First-principles data

Crystal & Space group & System & Functional & Remark & Smallest-magnitude principal value of the ⁶⁹Ga hyperfine tensor [MHz] & Intermediate-magnitude principal value of the ⁶⁹Ga hyperfine tensor [MHz] & Gallium-69 hyperfine parameter along the principal axis of strongest coupling [MHz] \\
\hline
wurtzite gallium mononitride & No. 186 & Mo interstitial, charge +1, spin 1/2, about C3v symmetry, nucleus: Ga with 4 N at 1.92 to 1.95 Å, 4.13 Å from the atom with the most spin, mean of 3 alike & HSE06 hybrid DFT & the isotropic part lacks core polarization & -5.18 & -7.33 & -8.14 \\
beta-gallia & No. 12 & N replacing O paired with a Ga interstitial, charge +1, spin 1/2, on the O site with 3 Ga at a mean 1.87 Å, about Cs symmetry, nucleus: Ga with 3 O at 1.85 to 1.95 Å, 1 N at 1.96 Å and 1 Ga at 2.52 Å, part of the defect and with the most spin & HSE06 hybrid DFT & this charge is never the stable one; the isotropic part lacks core polarization & 1767 & 1771 & 1959 \\
cubic gallium monophosphide & - & O replacing P paired with a Ga-site vacancy, charge 0, spin 1, about C3v symmetry, nucleus: Ga with 4 P at 2.34 to 2.37 Å, 2.34 Å from the atom with the most spin, mean of 3 alike & HSE06 hybrid DFT & the isotropic part lacks core polarization & -21.7 & -23.6 & -24.9 \\